PbCu23GeAs7S32 [Cm] by DFT-r2SCAN → net magnetic moment μ 0.0 μB per atom
NdOsSi [P4/nmm, tetragonal] by r2SCAN+rVV10 (remark: 4f moments left out) → net magnetic moment μ 0.0 μB per atom
NaHfOBr3 [Cmmm] by DFT-r2SCAN → net magnetic moment μ 0.0 μB per atom
K2CdOsO6 [Fm-3m] by DFT-r2SCAN → net magnetic moment μ 0.0 μB per atom
LiSiB [P-6m2, hexagonal] by DFT-r2SCAN → net magnetic moment μ 0.0 μB per atom
ReB [P-6m2, hexagonal] by DFT-r2SCAN → net magnetic moment μ 0.0 μB per atom
LiBaLaMoO6 [R3, rhombohedral] by DFT-r2SCAN → net magnetic moment μ 0.0 μB per atom
Ac2O2Te [I4/mmm, tetragonal] by r2SCAN+rVV10 → net magnetic moment μ 0.0 μB per atom